Within HSE, F on O's site next to Y on Zr's site in HfZrO4 (space group Pc) (polar orthorhombic phase, Hf and Zr in alternate (001) planes, charge +1, spin 1/2, on the O site with 1 Hf and 2 Zr at a mean 2.11 Å, about C1 symmetry, nucleus: O with 2 Hf at 2.12 to 2.17 Å, 1 Y at 2.37 Å and 1 O at 2.39 Å, with the most spin) (remark: a lower, rearranged state exists) is found to have a p-projected spin magnetization within the atom's PAW sphere of 0.558 electrons.
The (Y_Hf–H_i) defect complex in monoclinic HfO2 (charge +1, spin 1/2, about C1 symmetry, nucleus: O with 3 Hf at 2.06 to 2.16 Å, 2.64 Å from the atom with the most spin) was studied in HSE, where its p-projected spin magnetization within the atom's PAW sphere equals 0.075 electrons.
Within HSE, the (Si_B–Si_B) defect complex in h-BN (at the measured lattice, charge +1, spin 1/2, about C1 symmetry, nucleus: N with 2 B at 1.43 Å and 1 Si at 1.69 Å, 1.69 Å from the atom with the most spin) is found to have a p-projected spin magnetization within the atom's PAW sphere of 0.037 electrons.